Computed values

Compound  Space group  Theory  Calculated VBM–CBM gap [eV]
InSnBi  F-43m  DFT (PBEsol)  0.0
KMo₃Te₃  P6₃/m  hybrid DFT (HSE06)  0.0